r²SCAN predicts that near-interface Ga vacancy in a pseudomorphic Al0.5Ga0.5N/GaN(0001) heterostructure (4.2 Å into the GaN from interface 2, the N face, (000-1), of GaN against Al0.5Ga0.5N, at a site bonded to 4 N, Fermi level at the VBM of GaN, against α-Ga) (remark: one site in one model; the defect moves or rebonds away from this site; not checked against measurements) has a defect formation energy E_f for q = +4 of 7.54 eV, a defect formation energy E_f for q = +3 of 7.13 eV and a defect formation energy E_f for q = +2 of 7.46 eV.
HSE06 predicts that an O vacancy near the interface of HfO2/SiO2 on Si(001) (model 2) (0.3 Å into the amorphous HfO2 from interface 3, the second interface of SiO2 with HfO2, at a site bonded to 3 Hf, Fermi level at the VBM of Si, against O2 molecules) (remark: one site in one model; the defect moves or rebonds away from this site; not converged with the cell's size; a lower structure may be missing; not checked against measurements) has a defect formation energy E_f for q = +2 of 2.85 eV.
HISS gives the H interstitial near the Al2O3/4H-SiC(0001) interface (5.1 Å into the 4H-SiC from interface 2, the C face, (000-1), of 4H-SiC against Al2O3, bonded to 1 C + 1 Si at charge +1, bonded to 3 Si at charge -1, Fermi level at the VBM of 4H-SiC, against H2 molecules) (remark: one site in one model; not checked against measurements) a defect formation energy E_f for q = +1 of 0.34 eV, a defect formation energy E_f for q = 0 of 2.97 eV and a defect formation energy E_f for q = -1 of 4.59 eV.
optB88-vdW//rev-vdW-DF2 predicts that further H atom added to Rh(211) with an existing H coverage of 11.2 atoms nm⁻² (surface cell area 1.78 nm²) (remark: the same calculation in rev-vdW-DF2 missed its lab check on clean surfaces) has a formation energy relative to H2(g) of -0.40 eV.